Simulation summary

rev-vdW-DF2 gives the band of the Si-O stretch of OH bonded to Ru and Si (one mode per cell) at the reacting site before the step O-H* + O-Ru(EtCp)* → (O)2Ru* + EtCpH (earlier: Ru(EtCp)(dmpd) binds at O-H and loses dmpd as Hdmpd; dmpd = 2,4-dimethylpentadienyl) on OH-terminated amorphous SiO2 (4.1 OH nm⁻²) (1.5 nm² cell) (remark: not checked against measurements; one small patch, and a learned potential made the glass) an infrared band strength per cell for out-of-plane polarisation of 0.5 km/mol.
PBEsol gives the band of the rock of CH3 bonded to N (the 3rd highest in wavenumber of 3 such; 6 modes per cell) at the reacting site after the step O-H* + Hf(NMe2)4 → O-Hf(NMe2)3* + HNMe2 on β-Si3N4(0001) with 6.0 OH/nm² and 6.0 NH/nm² (1.5 nm² cell) (remark: not checked against measurements; the product may have lower forms) an infrared band strength per cell for out-of-plane polarisation of 0.4 km/mol.